First-principles data

Ta2Nb4C3 (space group P-3m1), uniaxial strain ∥ [1-100]: +1.5%, transverse dimensions constant | LAK (remark: doubtful) | average DOS within approximately ±0.2 eV of the Fermi level: 0.249 states/eV per atom
YGa3 (space group Pm-3m) | DFT (PBEsol) | average DOS within approximately ±0.2 eV of the Fermi level: 0.437 states/eV per atom | Voigt–Reuss–Hill shear modulus: 43.97 GPa | isotropic Young's modulus in the Voigt–Reuss–Hill (VRH) scheme: 110.5 GPa | elastic constant C11: 133.2 GPa | elastic constant C12: 47.05 GPa | elastic constant C44: 44.56 GPa
BaAg2In (space group R-3m) | DFT (PBE) | average DOS within approximately ±0.2 eV of the Fermi level: 0.628 states/eV per atom | mean magnitude of the group velocity on the Fermi surface: 5.016 10⁵ m/s
MoAg (space group Cmmm) | DFT (r2SCAN) | average DOS within approximately ±0.2 eV of the Fermi level: 0.652 states/eV per atom | mean magnitude of the group velocity on the Fermi surface: 5.975 10⁵ m/s
TaNb3VN5 (space group R3m) | TPSS | average DOS within approximately ±0.2 eV of the Fermi level: 0.547 states/eV per atom
Ca2CrO4 (space group I4/mmm), +1.5% biaxial strain in the (001) plane | DFT (PBEsol) | average DOS within approximately ±0.2 eV of the Fermi level: 0.400 states/eV per atom | spin polarization around the Fermi energy: 94.11 % | maximum local spin moment: 1.715 Bohr magnetons
body-centered cubic nickel | DFT (r2SCAN) | average DOS within approximately ±0.2 eV of the Fermi level: 1.463 states/eV per atom | mean magnitude of the group velocity on the Fermi surface: 2.981 10⁵ m/s | spin polarization around the Fermi energy: -80.36 % | maximum local spin moment: 0.706 Bohr magnetons [lab value: Ni (fcc, Fm-3m): ordered moment 0.6 μB (for Ni, 0 K, neutron diffraction)]
simple cubic bismuth | vdW-DF-cx | average DOS within approximately ±0.2 eV of the Fermi level: 0.531 states/eV per atom | mean magnitude of the group velocity on the Fermi surface: 17.33 10⁵ m/s
ScTaN2 (space group P63/mmc) | revTPSS | average DOS within approximately ±0.2 eV of the Fermi level: 0.015 states/eV per atom
Li4NiHg2Sn (space group R3m), uniaxially strained by -0.8% along [0001] | WC | average DOS within approximately ±0.2 eV of the Fermi level: 0.335 states/eV per atom
Co3NiSi4 (space group R3) | DFT-LDA | average DOS within approximately ±0.2 eV of the Fermi level: 0.388 states/eV per atom
Ag5AuSn2 (space group Pm), fixed Ag5CuSn2 cell | DFT (PBEsol) | average DOS within approximately ±0.2 eV of the Fermi level: 0.259 states/eV per atom